When tetragonal AlPt5Ta (P4/mmm) is calculated with r2SCAN meta-GGA, the formation energy is -0.83 eV/atom.
We ran r2SCAN meta-GGA on orthorhombic InMo4B4 (Pmmn) and found that its formation energy is -0.40 eV/atom.
We ran r2SCAN meta-GGA on α-B6O and found that its formation energy is -0.75 eV/atom.
When Ba4Nb14O23 (Cmmm) is calculated with r2SCAN meta-GGA, the formation energy is -2.75 eV/atom.